r²SCAN predicts that the O atom (of those within 4 Å) whose 1s level changes most at interstitial H (charge -1) in amorphous InGaZnO4 cooled from the melt at 270 K/ps (remark: such values missed their lab check; a learned potential made the glass; some sites aren't minima in HSE06; some sites include a lasting rearrangement of the glass; most sites probably have a lower form) has an absolute value of C_Q(¹⁷O), averaged over 32 sites of 4.16 MHz, a min abs(C_Q) of ¹⁷O over 32 sites of 1.65 MHz, an unsigned ¹⁷O QCC (C_Q), max. over 32 sites of 6.39 MHz, a 1σ variation over 32 sites in the unsigned ¹⁷O NMR quadrupolar coupling C_Q of 1.54 MHz, a mean absolute ¹⁷O NQCC (C_Q) for the 3 sites with a first coordination shell of 1 Ga and 3 Zn of 2.74 MHz and a mean absolute ¹⁷O NQCC (C_Q) for the 6 sites with a first coordination shell of 2 In and 1 Ga of 5.17 MHz.